compound  system  method  distance from the Ag atom to its nearest neighbour, Ge (charge -2) [Å]  displacement of the Ag atom from the lattice site (charge -2) [Å]
Ge  substitutional Ag atom (Ag_Ge)  DD-RSH-CAM  2.41  0.05